DFT results

With GGA-PBEsol, we obtain for Be5Zr in R32, No. 155 (remark: doubtful: it includes the strain energy of another functional's geometry) a ΔE_mix vs. P63/mmc Be and P63/mmc Zr of 347.8 meV per atom.